Simulation summary

Calculations on Ta substituting for Si at the Σ5 (310)[001] symmetric tilt grain boundary in fluorite NiSi2 (one solute atom per 0.92 nm²) with RPBE (remark: not checked against measurements; may depend strongly on the coverage; the fracture surfaces are metastable; the cut leaves faces that lie above the crystal's plain ones) yield an effect of solute on work of separation, per solute atom, Rice-Wang (positive = cohesion-enhancing, negative = embrittling), ground-state solute site on either fracture surface of 0.96 eV.
With RPBE, we obtain for Cu-doped Ir(111)/bcc Ta(110) coincidence interface (one solute atom per 0.77 nm², matched at 6:5 surface cells, rotated by 19.5°, Ta strained by 0.8% and -1.3%) (remark: the same calculation in r2SCAN missed its lab check; an idealized interface, with no sites tried inside the Ta; the conductor would break within itself first) an effect of solute on work of separation, per solute atom, Rice-Wang (positive = cohesion-enhancing, negative = embrittling), Ta-side fracture surface carrying the solute of -0.48 eV.
With RPBE, we obtain for Zr at the (10-13)[1-210] symmetric tilt grain boundary of hcp Ru (one solute atom per 0.67 nm²) (remark: only its sign in r2SCAN was checked against measurements) an effect of solute on work of separation, per solute atom, Rice-Wang (positive = cohesion-enhancing, negative = embrittling), ground-state solute site on either fracture surface of -0.50 eV.
With r2SCAN, we obtain for the bcc W Σ19 (116)[1-10] symmetric tilt grain boundary containing C (one solute atom per 0.62 nm²) (remark: only its sign was checked against measurements; the host has moments that may be an artifact) an effect of solute on work of separation, per solute atom, Rice-Wang (positive = cohesion-enhancing, negative = embrittling), ground-state solute site on either fracture surface of -0.76 eV and a ΔW_sep per unit area with the solute on its preferred fracture surface, at the most stable site of -0.20 J/m².
With PBEsol, we obtain for O at the Σ5 (001) twist grain boundary in fcc Rh (one solute atom per 0.72 nm²) (remark: only its sign in r2SCAN was checked against measurements) an effect of solute on work of separation, per solute atom, Rice-Wang (positive = cohesion-enhancing, negative = embrittling), ground-state solute site on either fracture surface of -2.07 eV.
With PBEsol, we obtain for Sb in place of Si at the coincident-lattice interface between the Si-terminated (111) face of NiSi2 and the N-terminated (111) face of TiN (one solute atom per 0.88 nm², matched at 7:12 surface cells, rotated by 10.9°, TiN strained by -2.8% and -2.8%) (remark: the same calculation in r2SCAN missed its lab check; an idealized interface, with no sites tried inside the TiN; the fracture surfaces are metastable; the conductor would break within itself first) a Δ(2γ_int) per solute atom in the Rice-Wang model, solute on the NiSi2 fracture surface (negative = embrittling) of -1.78 eV.
Calculations on substitutional Co on W sites at the WSi2(110)/TiN(111) interface (tetragonal WSi2, Ti-terminated TiN) (one solute atom per 0.71 nm², matched at 4:9 surface cells, rotated by 0.2°, TiN strained by 1.2% and 0.4%) with r2SCAN (remark: this method missed its lab check; an idealized interface, with no sites tried inside the TiN; the conductor would break within itself first) yield a Δ(2γ_int) per solute atom in the Rice-Wang model, solute on the WSi2 fracture surface (negative = embrittling) of -0.63 eV and a segregation-induced change in W_sep per unit area (solute staying on the WSi2 fracture surface) of -0.14 J/m².
Calculations on Ni substituting for Si at the coincidence interface of C54 TiSi2(001) with Si-terminated 3C-SiC(111) (one solute atom per 0.59 nm², matched at 3:7 surface cells, rotated by 10.7°, SiC strained by 1.6% and 1%, with a the shortest axis and c the longest) with r2SCAN (remark: this method missed its lab check; an idealized interface, with no sites tried inside the SiC; includes a transfer of charge that parted faces wouldn't have) yield a Δ(2γ_int) per solute atom in the Rice-Wang model, solute on the SiC fracture surface (negative = embrittling) of 2.07 eV and a segregation-induced change in W_sep per unit area (solute staying on the SiC fracture surface) of 0.56 J/m².
With r2SCAN, we obtain for Zr at the coincidence interface of Cu(111) with C-terminated 3C-SiC(-1-1-1) (one solute atom per 0.72 nm², matched at 13:9 surface cells, rotated by 13.9°, SiC strained by -1.4% and -1.4%) (remark: this method missed its lab check; an idealized interface, with no sites tried inside the SiC) an effect of solute on work of separation, per solute atom, Rice-Wang (positive = cohesion-enhancing, negative = embrittling), Cu-side fracture surface carrying the solute of 1.68 eV and an areal change in interface separation energy caused by the solute, solute left on the Cu surface of 0.37 J/m².
With r2SCAN, we obtain for Mg at the Σ5 (210)[001] symmetric tilt grain boundary in fcc Al (one solute atom per 0.89 nm²) (remark: only its sign was checked against measurements) a Rice-Wang change in work of separation per solute atom, solute left in its as-cleaved position (negative if embrittling) of 0.01 eV and an areal change in separation energy caused by the solute, with no solute rearrangement to other sites on the fracture surface of 0.00 J/m².
Calculations on substitutional Cl on an Ir site at the metastable IrAl(110)/O-terminated α-quartz SiO2(0001) coincidence interface (one solute atom per 1.27 nm², matched at 10:6 surface cells, rotated by 0°, SiO2 strained by 1.4% and -0.6%) with r2SCAN (remark: this method missed its lab check; an idealized interface, with no sites tried inside the SiO2; the partner has distorted; the clean interface may be only metastable; the host has moments that may be an artifact; the fracture surfaces are metastable; the conductor would break within itself first; the bare oxygen-rich face may have a lower form) yield a Δ(2γ_int) per solute atom in the Rice-Wang model, solute on the IrAl fracture surface (negative = embrittling) of -1.46 eV and a segregation-induced change in W_sep per unit area (solute staying on the IrAl fracture surface) of -0.18 J/m².
Calculations on S at the coincidence interface of W(001) with TiN(001) (one solute atom per 0.80 nm², matched at 8:9 surface cells, rotated by 45°, TiN strained by -0.2% and -0.2%) with RPBE (remark: the same calculation in r2SCAN missed its lab check; an idealized interface, with no sites tried inside the TiN) yield a Δ(2γ_int) per solute atom in the Rice-Wang model, solute on the TiN fracture surface (negative = embrittling) of 0.16 eV.